With HSE06, we obtain for KMgBiI₆ (#149) ((0001) in-plane biaxial strain of +0.5%) a strain component in the direction normal to (0001) of -0.543 %.